crystal  symmetry  method  remark  E_rel (reference: C2/m ordering, 44% unlike pairs) [meV/atom]
Zr2TiN3  C2/m  BLYP  doubtful: it includes the strain energy of another functional's geometry  -3.185